We ran HLE16 on pyrochlore Bi2Sn2O7 (remark: doubtful) and found that its average electron effective mass is 7.78 m₀.
When Rb2NbO3F (I4mm) is calculated with LAK (remark: doubtful), the average electron effective mass is 0.49 m₀.
When HfAl2F8 (C2/m) is calculated with TM (remark: doubtful), the average electron effective mass is 4.81 m₀.
When C12H14Cl4N4O2Pt (P-1) (at 3 GPa) is calculated with HSE06+D3(BJ), the average electron effective mass is 2.83 m₀.